According to r2SCAN meta-GGA, Sr₂Nb₂O₇ (C2/m) (remark: doubtful) has an effective mass of electrons of 2.23 m_0.
At the rVV10 level, a sheet of HfSnS4 (C2/c) (2 layers) shows an effective mass of electrons of 0.51 m_0.
At the HSE06 hybrid DFT level, RbSc₂F₇ (Cmmm) shows an effective mass of electrons of 2.31 m_0.
At the HLE16 level, Rb₂K₂LiAgAs₂ (P-1) shows an effective mass of electrons of 0.32 m_0.
At the r²SCAN+D4 level, ordered Cs₁.₅K₀.₂₅Na₀.₂₅S (I-42m) shows an effective mass of electrons of 0.37 m_0.
According to TASK, Al₇BSb₈ (Imm2) has an effective mass of electrons of 0.20 m_0.
According to DFT (PBEsol), Na2LiLu3Rh3Sb3 (Imm2) (remark: doubtful: the gap is so narrow that the bands may be inverted) has an effective mass of electrons of 0.14 m_0.
According to v2-sregTM, ordered Zn₀.₅Hg₀.₅GePAs (P1) has an effective mass of electrons of 0.05 m_0.